Computed values

HSE06 at r2SCAN's lattice predicts that Au on Si's site next to interstitial H in diamond cubic Si in Fd-3m (charge -1, C1 but nearly Cs symmetry) has a H–Au bond length at the defect (64-site supercell, single k-point) of 1.620 angstrom.